Computed values

r2SCAN on HSE06 geometries gives Si on Hf's site next to Zr on Hf's site in HfO2 (Pca21) (charge -1, spin 1/2, about C1 symmetry, nucleus: O with 1 Si at 1.68 Å and 2 Hf at 2.17 to 2.22 Å, 1.68 Å from the atom with the most spin) (remark: the electron may be partly the host's own; in a test radical the isotropic part was over 25% off the all-electron value) an isotropic ¹⁷O hyperfine coupling a of -68.8 MHz and an axial ¹⁷O hyperfine coupling b (A∥ = a + 2b) of -10.5 MHz. hybrid DFT (HSE06) gives the point defect Tc_Zr in monoclinic zirconia (charge -3, spin 1, about C1 symmetry, nucleus: O with 1 Tc at 1.98 Å and 2 Zr at 1.99 to 2.11 Å, 1.98 Å from the atom with the most spin) (remark: this charge is never the stable one; the ground state is unsure) an isotropic ¹⁷O hyperfine coupling a of -2.44 MHz, an axial ¹⁷O hyperfine coupling b (A∥ = a + 2b) of 3.31 MHz, a quadrupole coupling eQVzz/h of ¹⁷O of -1.48 MHz, a field-gradient asymmetry η of 0.71, a net spin on the atom (in its Voronoi cell) of 0.103 electrons and a net s spin on the atom (in its PAW sphere) of 0.001 electrons. PBEsol on HSE06 geometries predicts that C on Al's site next to Zn on Al's site in alpha-Al2O3 (R-3c) (charge -1, spin 1/2, about C1 symmetry, nucleus: O with 1 C at 1.39 Å and 3 Al at 1.95 to 2.22 Å, 1.39 Å from the atom with the most spin) has an isotropic ¹⁷O hyperfine coupling a of -11.6 MHz, an axial ¹⁷O hyperfine coupling b (A∥ = a + 2b) of -14.0 MHz, a quadrupole coupling eQVzz/h of ¹⁷O of -8.68 MHz and a net spin on the atom (in its Voronoi cell) of 0.078 electrons.